rev-vdW-DF2 predicts that the reaction SiH2OC(CH3)(CHC(CH3)(O))* → acac* + SiH2* on Co/Si-terminated CoSi2(110) (acac: acetylacetonate) (remark: this method missed its lab check) has an activation energy from the adsorbed reactant of 0.91 eV.

DFT-HSE06 predicts that an aluminum–sulfur defect pair (AlSi–SO) in α-quartz silica (charge 0, spin 1/2, about C1 symmetry, nucleus: O with 2 Si at 1.61 to 1.62 Å, 3.36 Å from the atom with the most spin) has a principal component of A(¹⁷O) with the smallest absolute value of -3.36 MHz, an intermediate-magnitude principal value of the ¹⁷O hyperfine tensor of -3.39 MHz, a principal component of A(¹⁷O) with the largest absolute value of -7.79 MHz and a core contribution to the ¹⁷O Fermi contact term of 0.94 MHz.

HSE06 on r2SCAN+rVV10 geometries predicts that polar orthorhombic (Pca21) ZrO2 with In on 6.25% of the cation sites and compensating vacancies on 1.56% of the O sites ((001) film at -2% biaxial strain, one quasi-random Zr30In2O63 cell, uniform polarization reversal through the tetragonal structure) (remark: not checked against measurements) has a barrier height for polarization switching of 29.0 meV per formula unit.

r2SCAN+rVV10 gives an N atom (in C9H23HfN3; bonded to 2 C and Hf) of the adsorbed product of the step O-Hf(NEtMe)3* + O → O-Hf(NEtMe)2(NMeCHMe)* + OH (earlier: Hf(NEtMe)4 binds at O-H and loses NEtMe as HNEtMe) on hydroxylated monoclinic HfO₂(-111) surface (2.3 terminal OH/nm², 2.3 bridging OH/nm²) (surface coverage 0.76 nm⁻²) (remark: the product may have lower forms) a minimum bond distance r_min(N–C) of 1.37 Å, a N-C bond length (max) of 1.47 Å, a bond distance R(N–Hf) of 2.12 Å and a Δz above the uppermost heavy atom of the adsorbate-free surface of 2.9 Å.

RPBE gives in-plane N diffusion in the Σ5 (310)/[001] symmetric tilt GB of BCC Ta (remark: the same calculation in r2SCAN missed its lab check) a segregation energy from the energetically most favorable site in bulk tantalum (negative if exothermic) of -0.51 eV.

DFT-HSE06 gives N_O near the a-Al₂O₃/a-InGa₃Zn₂O₈ interface (site with 1 Al, 1 Ga and 1 Zn neighbors in amorphous InGa₃Zn₂O₈, 0.2 Å away from interface 1) (remark: one site in one model; the glass itself may hold the carrier; a nearby site is lower; a lower state of another sort isn't counted; includes a wider rearrangement of the stack; not converged with the cell's size; an unsure charge correction; its depth differs with its charge; this method missed its lab check) a (+5/+4) charge transition level above the a-InGa₃Zn₂O₈ VBM of 0.56 eV, a thermodynamic transition level (+5/+4), energy below the conduction band minimum of amorphous InGa₃Zn₂O₈ of 2.30 eV, a (+5/+4) charge transition level above the a-Al₂O₃ VBM of 0.30 eV and a thermodynamic transition level (+5/+4), energy below the conduction band minimum of amorphous Al₂O₃ of 5.14 eV.

DFT-r2SCAN gives Ge migration by the vacancy mechanism in Ti2AlN in P63/mmc (on Al's site, paired with a vacancy of Al) (remark: this method missed its lab check) a Q at fixed vacancy concentration of 0.60 eV.

r2SCAN on HSE06 geometries gives an aluminum–niobium defect pair (AlSn–NbSn) in cassiterite (tin dioxide) (charge +1, spin 1/2, about Cs symmetry, nucleus: Sn with 6 O at 2.07 to 2.08 Å, 4.61 Å from the atom with the most spin) (remark: the isotropic part lacks core polarization) a ¹¹⁹Sn isotropic hyperfine parameter of 26.3 MHz and an anisotropic ¹¹⁹Sn hyperfine coupling constant b (A∥ = a + 2b) of 0.54 MHz.

r2SCAN+rVV10 predicts that the reaction Hf* + 4 F* + 3 CF3COOH(g) → Hf vacancy + HfF(CF3COO)3(g) + 3 HF(g) at a top Hf atom (originally bonded to 6 F; already out on the surface, 6.3 Å from its lattice site) on surface-fluorinated monoclinic HfO₂(-111) (F coverage: 18.3 atoms/nm²) (on a reconstructed surface, cell area 1.31 nm²) (remark: this method missed its lab check on which materials etch; the surface has many rebuilt forms, and lower ones may exist; the surface is metastable, as it has a lower form) has an energy of the overall reaction per atom removed of 3.04 eV.

HSE06 on r2SCAN geometries gives a Ga atom (bonded to 4 O; 2.71 Å from the defect) at an O vacancy (charge +2; the missing O was bonded to 1 In and 2 Zn; nearest metals Zn at 2.0 Å, In at 2.2 Å, Zn at 2.4 Å, Ga at 2.7 Å and Ga at 2.7 Å) in amorphous form of InGaZnO₄ (remark: such values missed their lab check; a learned potential made the glass) a ⁷¹Ga quadrupole coupling constant (C_Q) of 26.6 MHz.

DFT-r2SCAN predicts that vacancy-compensated Sc-doped Pca2₁ Hf₀.₅Zr₀.₅O₂, Sc on 12.5% of cation sites and vacancies on 3.12% of O sites ((111) film, 0% biaxial strain, Hf₁₄Zr₁₄Sc₄O₆₂ SQS cell, homogeneous polarization switching via Pbcm with O crossing the cation planes) (remark: not checked against measurements) has a barrier height for polarization switching of 184.6 meV per formula unit, an energy of the switched state relative to the initial state, with the dopant sites unchanged of 14.5 meV per formula unit and a ½ΔP on switching, c-axis component of 73.3 μC/cm².

HSE06 on r2SCAN geometries gives an O atom (bonded to 4 Zn; 2.84 Å from the defect) at an O vacancy holding one H (charge +1; as H on metal; the missing O was bonded to 2 In and 1 Zn; nearest metals Zn at 2.0 Å, In at 2.1 Å, In at 2.5 Å, Zn at 2.8 Å and Zn at 3.2 Å) in amorphous In-Zn-O with In:Zn = 1:5 (remark: such values missed their lab check; a learned potential made the glass) a C_Q(¹⁷O) of -1.99 MHz.